Computed values

PBEsol run on RbHTeO3 [P1] finished: ρ = 3.94 g/cc
PBEsol run on MgIrPtAl [F-43m] finished: net magnetic moment μ = 0.00 μB/atom
r2SCAN run on AgMoO2(AsO4) [P-1] finished: net magnetic moment μ = 0.00 μB/atom
PBEsol, at 300 K with vibrations run on Mg2Zn3Si4As9 [C2] finished: PBEsol volume at 300 K including vibrational effects = 22.38 Å³/atom
r2SCAN+rVV10 run on KSn4(PO4)3 [F-43c] finished: net magnetic moment μ = 0.00 μB/atom
r2SCAN+D4 run on NH4GeBr3 [R3m] finished: ρ = 3.08 g/cc, decomposition energy ΔE_d (compound minus competing phases) = 12 meV atom⁻¹
r2SCAN run on Y4MgCo6Ge6 [Im-3m] (remark: the magnetic order is undecided) finished: largest local moment = 1.09 μ_B, magnetic polarization J = 0.00 T, magnitude of the spin polarization at the Fermi level = 0.0 %, energy of the lowest non-ferromagnetic order relative to the ferromagnetic state = -31 meV per magnetic atom
r2SCAN+rVV10 run on PbCl2-type ZrSb2 finished: photon-energy span of the hyperbolic band = 0.00 eV, CIE 1976 a,b chroma = 3, L* value = 77, CIELAB a* = -1, CIELAB yellow-blue coordinate b* = -2, plasma energy (minimum over polarisation directions) = 1.43 eV
r2SCAN run on GeTaN3 [Cc] finished: formation energy = -0.51 eV/atom
r2SCAN, from the optical spectrum run on rutile NbO2 finished: Drude plasma frequency = 4.59 eV
an independent-particle absorption spectrum (r2SCAN+rVV10, shifted to HSE06's gap) run on K2Na2ZnP2 [R-3m] finished: threshold energy hν for an absorption coefficient of 1 per micron = 2.16 eV, ε_∞ (IPA) = 5.12, polarization-dependent absorption edge shift = 0.66 eV, calculated optical absorption edge minus bandgap = 0.56 eV
HSE06 run on rhombohedral AgSbTe2 finished: net magnetic moment μ = 0.00 μB/atom
PBEsol, Reuss's bound at 300 K run on TiRh9 [P4/m] finished: bulk modulus in the Reuss approximation at 300 K calculated with the PBEsol functional = 267.1 GPa
HSE06 run on SrLu2Po4 [P2/m] finished: calculated E_g = 1.07 eV
r2SCAN run on LiSrFe4P4 [P4/mmm] finished: largest local moment = 1.61 μ_B, magnetic polarization J = 0.00 T, magnitude of the spin polarization at the Fermi level = 0.0 %, energy of the lowest non-ferromagnetic order relative to the ferromagnetic state = -73 meV per magnetic atom
r2SCAN run on LiHfPd2 [Fm-3m] finished: photon-energy span of the hyperbolic band = 0.00 eV, CIE 1976 a,b chroma = 8, L* value = 65, CIELAB a* = 7, CIELAB yellow-blue coordinate b* = -4, plasma energy (minimum over polarisation directions) = 6.67 eV
r2SCAN+rVV10 run on CrSe [P42/mmc] finished: electron effective mass m* = 0.61 m_e
PBEsol, fully quasi-harmonic run on tetragonal SrNbO3 finished: full-QHA α_V/3 at 300 K (PBEsol) = 9.8 ppm/°C
r2SCAN+rVV10, from the optical spectrum run on KZr2Te6 [Immm] finished: Drude plasma frequency = 4.07 eV
r2SCAN run on LiSnP [R3m] finished: formation energy = -0.37 eV/atom
r2SCAN run on CaAuIn2 [Cmcm] finished: formation energy = -0.64 eV/atom
r2SCAN+rVV10 run on SrCrMoS4 [Pm] finished: electron effective mass for density of states calculations = 9.12 m_e, electron effective mass in the lightest direction = 0.94 m_e, largest principal value of the conduction-band effective mass tensor = 49.95 m_e, interband spacing to the next-higher band at the electron band edge = 0.39 eV, hole density-of-states effective mass = 1.08 m_e, effective hole mass m_h* along the direction of smallest mass = 0.96 m_e
r2SCAN+rVV10 run on Na2POS2 [C2/m] finished: mean atomic volume = 19.1 Å³/atom
r2SCAN run on 1T-NbTe2 finished: spin polarization of the current (negative for minority spin) = 0.0 %, lowest plasma frequency ω_p along any direction = 2.71 eV, maximum plasma frequency over all directions = 4.24 eV, ρ_0λ = 16.5 10⁻¹⁶ Ω m², ρλ along the best axis = 13.5 10⁻¹⁶ Ω m², resistivity times electron mean free path along the axis where the product is largest = 29.3 10⁻¹⁶ Ω m²